DFT results

## InGaZnO₄ (amorphous), O atom (bonded to 1 In and 2 Ga; 3.03 Å from the defect) at an O vacancy holding one H (charge -1; as H on metal; the missing O was bonded to 3 In and 1 Ga; nearest metals In at 1.6 Å, In at 1.8 Å, In at 2.2 Å, Zn at 3.5 Å and Ga at 3.6 Å)
LAK on r2SCAN geometries results
remark: such values missed their lab check; a learned potential made the glass; metals trap two of the electrons, and in HSE06 such forms are almost never as stable as charge +1
C_Q (e²qQ/h) of ¹⁷O: 5.83 MHz